DFT results

1. amorphous In-Ga-Zn oxide (In:Ga:Zn = 4:2:3), 32 In atoms, defect-free, quenched sample 3: DFT-r2SCAN (remark: such values missed their lab check, which had only other elements; a learned potential made the glass) overall mean magnitude of the ¹¹⁵In NMR quadrupolar coupling C_Q 198 MHz, magnitude of the ¹¹⁵In quadrupole coupling constant C_Q averaged over the 3 atoms with 4 O nearest neighbors 270 MHz, magnitude of the ¹¹⁵In quadrupole coupling constant C_Q averaged over the 14 atoms with 5 O nearest neighbors 210 MHz, magnitude of the ¹¹⁵In quadrupole coupling constant C_Q averaged over the 14 atoms with 6 O nearest neighbors 177 MHz
2. iridium (Fm-3m, cubic), γ-line for a rigid shift of 1/2[1-10] on the (111) plane: DFT-r2SCAN slip vector magnitude 2.719 angstrom
3. TiO2 (anatase, 8 f.u. cell, 1 Si in place of Ti), (001) film at -2% biaxial strain, space group P-42m, the ideal anatase cell's axes a ≤ b: PBEsol on r²SCAN+rVV10 geometries (remark: this method missed its lab check; its symmetry isn't settled) high-frequency dielectric constant along a 6.35, clamped-ion permittivity along the b axis 6.35, ε^∞_cc 5.93
4. clean (0001) surface of ruthenium, reaction C5H7O2* + H2O → Hacac + OH* at a full inhibitor layer of acetylacetone (enol) (bound by Hacac → C5H7O2* + ½ H2; 2.5 per nm²), 1.57 nm² cell, gas at 10 Pa: transition-state theory on optB88-vdW//r²SCAN+rVV10 (remark: r2SCAN+rVV10 missed its lab check on layers' densities and losses; a higher saddle may lie on the way) Arrhenius activation energy referenced to the adsorbed state at 250 °C 0.54 eV, log10 of the forward rate constant from the adsorbed state (s⁻¹) at 250 °C 7.7, log kb (base 10, backward reaction, s⁻¹) at 250 °C 8.3, log10 of the reactive uptake coefficient at 250 °C -5.7
5. monoclinic Hf0.5Zr0.5O2 of space group P21/c doped with Gd at a 3.12% cation-site fraction and F at a 1.56% anion-site fraction, stress-free, one quasi-random Zr16Hf15GdO63F cell: DFT-r2SCAN (remark: not checked against measurements) relative energy with respect to the ferroelectric Pca2_1 phase -51.4 meV per formula unit
6. gaseous NiHF, name: fluorohydridonickel: PBE0-D3(BJ)//ωB97X-D3(BJ) (remark: not checked against measurements) adiabatic ionization potential with rearrangement of the cation 8.08 eV, EA_v 1.80 eV, electron affinity E(optimized neutral) − E(optimized anion) 1.94 eV, VDE (anion) 2.04 eV
7. the reaction SiCl2CH2CHCH2* → SiClCH2CHCH2* + Cl* on Si-terminated IrSi(011) (axes b < a < c): r²SCAN+rVV10//rev-vdW-DF2 (remark: the same calculation in rev-vdW-DF2 missed its lab check; no saddle was found on the path; the top lies below the separated reactants or products) ΔE_max of the proposed path vs. adsorbed reactant -0.08 eV
8. amorphous InGaZnO4, O atom (bonded to 1 In and 3 Zn; 3.37 Å from the defect) at an O vacancy (charge 0; the missing O was bonded to 1 In, 1 Ga and 2 Zn; nearest metals Ga at 1.5 Å, Zn at 1.7 Å, In at 2.3 Å, Zn at 2.6 Å and Zn at 3.3 Å): LAK on r²SCAN geometries (remark: such values missed their lab check; a learned potential made the glass; the sign means little, as η is near 1) ¹⁷O quadrupole coupling constant (C_Q) -1.68 MHz
9. amorphous SiO2 surface at a coverage of 4.1 Si-CH3 groups per nm², O atom (in O2; bonded to O, and to Si of the surface) of reacted O2 (turned into CH3O2 (with CH3 from the slab, on Si)), coverage 0.69 per nm²: HSE06 ΔSCF on r²SCAN+rVV10 geometries (remark: its lab check passed, but had no case like this; one small patch, and a learned potential made the glass; other products may be lower) O 1s XPS peak position on a binding-energy scale zeroed at the adsorbate-free surface's vacuum level and calibrated with one measured line 538.37 eV, O 1s core-level shift with respect to the substrate line 1.09 eV
10. aqueous cleavage of the Ge-Si bond of Ge(OSiH3)3-SiH3 (a cluster model of SiGe under its native oxide) by F⁻, 3 further explicit waters, etchant at 1 mol/L, associative path: ωB97M-V/C-PCM//B3LYP-D4 (remark: this method missed its lab check; B3LYP-D4 and ωB97M-V disagree, so the saddle may be misplaced; ωB97M-V's barriers for Ge and SiGe are far above those from measured etch rates) activation free energy at 25 °C (largest rise from the reactants or any earlier minimum) 150.0 kJ mol⁻¹, lg(k/s⁻¹) per bond from Eyring theory at 25 °C and c(etchant) = 1 mol/L -13.5
11. diamond cubic Si (Fd-3m), Ge on Si's site next to interstitial N, charge -1, C1 symmetry: RPBE at r²SCAN's lattice average N–Si bond length (2 bonds of the defect N, 64-site supercell, single k-point) 1.667 angstrom
12. clean (111) surface of copper, reaction Hf(MeCp)2Me(OMe) → Hf(MeCp)2(OMe)* + Me* (Hf(MeCp)2Me(OMe) = methoxo(methyl)bis(methylcyclopentadienyl)hafnium) at a full inhibitor layer of pyridine (bound by pyridine → C5H4N* + ½ H2; 4.7 per nm²), less one molecule per cell,, 1.48 nm² cell, gas at 10 Pa: transition-state theory on rev-vdW-DF2//r²SCAN+rVV10 (remark: not checked against measurements; a product has no bond to the surface, and might desorb; no saddle was found; the product can fall back, so it assumes a further step that takes 1 s; the products lie above the transition state; with estimated vibrations) log10 of the net rate per site in s⁻¹ at 150 °C, for this reaction in the absence of competing ones -22.3, log10 of the net rate per site in s⁻¹ at 250 °C, for this reaction in the absence of competing ones -20.9, log10 of the net rate per site in s⁻¹ at 350 °C, for this reaction in the absence of competing ones -20.0
13. clean (110) surface of tungsten, reaction Hf(NMe2)4 → C8H23HfN4* + H* (by C-H scission; Hf(NMe2)4 = tetrakis(dimethylamido)hafnium) at a full inhibitor layer of isopropanol (bound by iPrOH → C3H7O* + ½ H2; 4.0 per nm²), 1.48 nm² cell, gas at 10 Pa: transition-state theory on r²SCAN+rVV10 (remark: not checked against measurements; with estimated vibrations) Arrhenius activation energy referenced to the adsorbed state at 250 °C 1.22 eV, log10 of the first-order pre-exponential factor for reaction of the adsorbed species in s⁻¹ at 250 °C 8.5, log10 of the forward rate constant from the adsorbed state (s⁻¹) at 250 °C -3.3, log10 of the reactive uptake coefficient at 250 °C -16.3
14. m-HfO2(-111) with 2.3 terminal and 2.3 bridging OH nm⁻², after F substitution of 0.8 OH nm⁻², 1.31 nm² cell: r²SCAN+rVV10 modification-induced vacuum level shift, measured against the potential deep inside the slab -0.04 eV
15. Si substituting for Ir at the Σ5 (310)[001] symmetric tilt grain boundary in IrAl with the CsCl structure, substituting for Ir 2.1 Å from the boundary plane, one solute atom per 0.85 nm²: DFT-r2SCAN (remark: not checked against measurements) energy change on moving the solute from a substitutional site in bulk IrAl to the segregation site -0.88 eV
16. Mo(110), with half a layer of O in threefold hollows (2×1), reaction aniline → C6H6N* + H* (by C-H scission, with the H going to the surface's O), 1.12 nm² cell: r²SCAN+rVV10 final-state (FS) bond length of the new H–O bond 0.97 angstrom
17. gaseous FCN, name: cyanogen fluoride: ωB97X-D3(BJ) Hirshfeld charge on F 0.04 e, Hirshfeld charge on C 0.20 e, Hirshfeld charge on N -0.24 e
18. gas-phase LaBr homolysis to La and Br: r²SCAN-D4//ωB97X-D3(BJ) (remark: not checked against measurements; includes a large, rough spin-orbit shift; a ground state's spin is unsure; an atom's spin-orbit lowering may be too small) bond cleavage energy at 0 K 4.50 eV
19. a-TiO2 (4.1 OH/nm²), tetrakis(dimethylamido)hafnium adsorbed on a full inhibitor layer of ethanol (bound by EtOH + OH* → C2H5O* + H2O; 4.1 per nm²), less one molecule per cell,, 1.46 nm² cell: HSE06-D3(BJ)//r²SCAN+rVV10 (remark: not checked against measurements; one patch of a glass that a learned potential made) molecular adsorption energy (negative if bound) -1.75 eV
20. amorphous mixed oxide of indium, gallium and zinc in the atomic proportions 3:1:2, 12 Ga atoms, defect-free, quenched sample 5: DFT-r2SCAN (remark: not checked against measurements; a learned potential made the glass) std dev of initial-state ΔBE(Ga 1s) over atomic sites 0.22 eV, minimum initial-state Ga 1s binding energy shift relative to the mean -0.30 eV, initial-state EB,max − ⟨EB⟩ for the Ga 1s level of these atoms 0.51 eV
21. molybdenum disilicide (I4/mmm, tetragonal), point defect Cl_Si: DFT-r2SCAN relaxation volume V_rel calculated with a supercell of 225 lattice sites 5.2 Å^3, shortest defect–Mo distance 2.46 angstrom, off-center displacement of the Cl defect atom 0.15 angstrom, Bader net charge of the chlorine atom forming the defect -0.68 e
22. SiBrI_ads → SiBr_ads + I_ads on silicon-terminated NbSi2(10-12): RPBE//rev-vdW-DF2 (remark: the saddle has no imaginary mode on a rigid slab; the surface itself rearranges) reaction barrier measured from the adsorbed reactant 0.09 eV
23. gas-phase dissociative electron attachment e⁻ + Mo(CO)5(CNMe) → Mo(CO)5 + CNMe⁻ (as loosely held pieces), CNMe: methyl isocyanide: B2GP-PLYP-D3(BJ)//ωB97X-D3(BJ) (remark: not checked against measurements) thermochemical reaction threshold ΔE(0 K) 2.18 eV
24. amorphous mixed oxide of indium, gallium and zinc in the atomic proportions 1:1:2, O atom (of a hydroxyl; neighbours Ga at 1.89 Å (which has 4 O), Zn at 2.16 Å (3 O), In at 2.50 Å (6 O); H at 0.966 Å; 0.97 Å from the defect) at interstitial H (charge -1; as a hydroxyl; nearest metals Ga at 2.5 Å, Zn at 2.8 Å, In at 2.9 Å, Ga at 3.0 Å and Zn at 3.3 Å): LAK ΔSCF on r²SCAN geometries (remark: a learned potential made the glass; metals trap two of the electrons, and in HSE06 such forms are almost never as stable as charge +1; includes a lasting rearrangement of the glass; without the cell's charged background, about 0.2 eV higher per unit of positive charge) ΔEB(O 1s) with respect to the pristine-film O average 1.73 eV